Calculated properties

1. free-standing graphene with a Stone-Wales defect, in a periodic sheet of 72 atoms: r²SCAN+rVV10 total magnetization 0.00 μB, radius of the widest straight channel through the sheet (to the nuclei) 1.50 Å, out-of-plane buckling 1.26 Å, largest displacement of an atom as the defect relaxes 0.67 Å
2. C vacancy with 3 N in place of 3 Si beside it near the interface of SiO2 on the polar faces of 4H-SiC, 3.8 Å into the 4H-SiC from its (0001) silicon-face interface with SiO2 (interface 1): DFT-HSE06 (remark: one site in one model; a broken-symmetry spin state) integrated spin density in charge state +3 0.00 μB, largest local magnetic moment by Hirshfeld analysis, on C, charge state +3 -0.49 μB